DFT results

1. tetragonal ZrFe5Si3 in No. 123: r2SCAN meta-GGA bulk modulus 166 GPa
2. rhombohedral NiGe64 in No. 166: r2SCAN meta-GGA bulk modulus 71 GPa
3. hexagonal YRh3B2 in No. 191: r2SCAN meta-GGA bulk modulus 225 GPa
4. IrNb9Se20 in P-1: r2SCAN+rVV10 bulk modulus 38 GPa
5. Be15CoO16 in Cm: r2SCAN meta-GGA bulk modulus 218 GPa
6. rhombohedral Sr2RhZn in No. 160: r2SCAN+rVV10 bulk modulus 28 GPa
7. rhombohedral La3SnO6 in No. 148: r2SCAN+rVV10 bulk modulus 120 GPa
8. hexagonal Ti2CP in No. 194: r2SCAN meta-GGA bulk modulus 194 GPa
9. triclinic Sr8Y3Cu8MnNb4O32 in No. 1: r2SCAN+U bulk modulus 133 GPa
10. Zr3ZnGa3 in C2/m: r2SCAN meta-GGA bulk modulus 122 GPa
11. tetragonal VMo2O6 in No. 136: r2SCAN meta-GGA bulk modulus 265 GPa
12. orthorhombic ZnV3O8 in No. 45: r2SCAN meta-GGA bulk modulus 122 GPa
13. hexagonal Y3Sc2Sb3 in No. 193: r2SCAN meta-GGA bulk modulus 72 GPa
14. CsCl-type HoCd: r2SCAN meta-GGA bulk modulus 64 GPa
15. Ba7B4S13 in C2/c: r2SCAN meta-GGA bulk modulus 35 GPa
16. tetragonal Fe4AlSi3 in No. 123: DFT (PBEsol) bulk modulus 252 GPa